## tetragonal CuIn<sub>2</sub>AsSe<sub>2</sub> (I-4m2), biaxially strained by -1.5% in the (001) plane
BEEF-vdW results
minimum optical phonon frequency ω<sub>min</sub> at the Γ point (imaginary modes negative): 42.43 1/cm

## monoclinic SrZrAs<sub>2</sub>O<sub>8</sub> (C2/m)
SevenNet-l3i5 (machine-learned potential) results
minimum optical phonon frequency ω<sub>min</sub> at the Γ point (imaginary modes negative): -32.72 1/cm

## cubic WMnNiAl (F-43m)
PET-OMat-S (machine-learned potential) results
minimum optical phonon frequency ω<sub>min</sub> at the Γ point (imaginary modes negative): 172.6 1/cm

## ilmenite CdSnO3 (R-3), -1.2% biaxial strain in the (10-10) plane
PBEsol results
minimum optical phonon frequency ω<sub>min</sub> at the Γ point (imaginary modes negative): 105.0 1/cm

## tetragonal ordered Sc<sub>0.5</sub>In<sub>0.5</sub>N (P4/nmm)
SOGGA11 results
minimum optical phonon frequency ω<sub>min</sub> at the Γ point (imaginary modes negative): 121.9 1/cm

## SrMgCu2Hg2 (P-3m1)
HSE12s results
minimum optical phonon frequency ω<sub>min</sub> at the Γ point (imaginary modes negative): 47.36 1/cm

## trigonal HfTiSe<sub>2</sub>Te<sub>2</sub> (P-3m1), uniaxial [11-20] strain of +0.5%
rVV10 results
minimum optical phonon frequency ω<sub>min</sub> at the Γ point (imaginary modes negative): 26.49 1/cm

## orthorhombic ordered Sn<sub>0.375</sub>Si<sub>0.125</sub>Ge<sub>0.5</sub> (Amm2), biaxially strained by -0.5% in the (100) plane
MACE-MPA-0 (machine-learned potential) results
minimum optical phonon frequency ω<sub>min</sub> at the Γ point (imaginary modes negative): 43.40 1/cm

## tetragonal Rh<sub>5</sub>Ru (P4/mmm)
PBEsol results
minimum optical phonon frequency ω<sub>min</sub> at the Γ point (imaginary modes negative): 103.2 1/cm
ab-plane electron-phonon resistivity at 300 K: 6.360 μΩ cm
phonon resistivity ρ<sub>ph</sub> parallel to c at T = 300 K: 8.827 μΩ cm
electron-phonon coupling strength λ: 0.421
electron mean free path (EMFP) at 300 K: 6.426 nm

## orthorhombic Rb<sub>3</sub>CuI<sub>2</sub> (Immm)
HSE06 results
minimum optical phonon frequency ω<sub>min</sub> at the Γ point (imaginary modes negative): 36.91 1/cm

## monoclinic GaAl<sub>3</sub>PAs<sub>3</sub> (Cm), with the lattice vectors of GaAl<sub>3</sub>PSb<sub>3</sub>
PET-OMat-S (machine-learned potential) results
minimum optical phonon frequency ω<sub>min</sub> at the Γ point (imaginary modes negative): 76.66 1/cm

## Sr3Cu2Mg2P4 (P-3m1)
PET-OMAD-S (machine-learned potential) results
minimum optical phonon frequency ω<sub>min</sub> at the Γ point (imaginary modes negative): 63.31 1/cm

## tetragonal HfZrTa<sub>2</sub>Ge<sub>2</sub> (I4mm), uniaxial [110] strain of -1%
PBEsol results
minimum optical phonon frequency ω<sub>min</sub> at the Γ point (imaginary modes negative): 99.66 1/cm

## orthorhombic Li<sub>2</sub>PdF<sub>3</sub>Cl (Amm2)
PET-MAD-S 1.6 (machine-learned potential) results
minimum optical phonon frequency ω<sub>min</sub> at the Γ point (imaginary modes negative): -96.46 1/cm

## trigonal WMo<sub>3</sub>SSe<sub>7</sub> (P3m1), P = 4.5 GPa
rVV10 results
minimum optical phonon frequency ω<sub>min</sub> at the Γ point (imaginary modes negative): 23.90 1/cm

## zircon-type hafnium silicate
r2SCAN results
minimum optical phonon frequency ω<sub>min</sub> at the Γ point (imaginary modes negative): 144.5 1/cm

## 1T-silicon ditelluride (P-3m1), biaxially strained by +1.2% in the (0001) plane
rVV10 results
minimum optical phonon frequency ω<sub>min</sub> at the Γ point (imaginary modes negative): 75.87 1/cm

## Rb2ZrCl6 (R-3)
PET-MAD-S 1.6+D3(BJ) (machine-learned potential) results
minimum optical phonon frequency ω<sub>min</sub> at the Γ point (imaginary modes negative): 16.42 1/cm

## tetragonal HfCo<sub>3</sub>Zn<sub>2</sub> (P4/mmm)
PET-OMat-S (machine-learned potential) results
minimum optical phonon frequency ω<sub>min</sub> at the Γ point (imaginary modes negative): 95.02 1/cm

## orthorhombic Ga<sub>2</sub>Al<sub>2</sub>N<sub>3</sub>As (Pmm2)
HSE06 results
minimum optical phonon frequency ω<sub>min</sub> at the Γ point (imaginary modes negative): 99.45 1/cm

## CdBeSSe (Pmn21), +0.8% biaxial strain in the (001) plane
PBEsol results
minimum optical phonon frequency ω<sub>min</sub> at the Γ point (imaginary modes negative): 46.01 1/cm
mean electronic dielectric constant ε<sub>∞</sub>: 6.324
long-wavelength refractive index n<sub>∞</sub> averaged over polarisation directions: 2.515

## tetragonal LaTaPO (P4/nmm)
MACE-MPA-0 (machine-learned potential) results
minimum optical phonon frequency ω<sub>min</sub> at the Γ point (imaginary modes negative): 30.56 1/cm

## tetragonal Ga<sub>2</sub>S<sub>2</sub>Te (I4<sub>1</sub>md), +3% strain along the [100] axis, no transverse cell relaxation
PBEsol results
minimum optical phonon frequency ω<sub>min</sub> at the Γ point (imaginary modes negative): 43.12 1/cm
mean electronic dielectric constant ε<sub>∞</sub>: 6.639
long-wavelength refractive index n<sub>∞</sub> averaged over polarisation directions: 2.576

## CdHg4Zn3S8 (R3m)
PBEsol results
minimum optical phonon frequency ω<sub>min</sub> at the Γ point (imaginary modes negative): 16.58 1/cm
lattice thermal conductivity (κ<sub>xx</sub> + κ<sub>yy</sub> + κ<sub>zz</sub>)/3 at 300 K: 1.373 W/(m·K)
lattice thermal conductivity perpendicular to the c axis at 300 K: 1.528 W/(m·K)
lattice thermal conductivity in the c direction at 300 K: 1.063 W/(m·K)
mean phonon thermal conductivity κ<sub>ph</sub> at 300 K, excluding phonon-isotope scattering: 1.389 W/(m·K)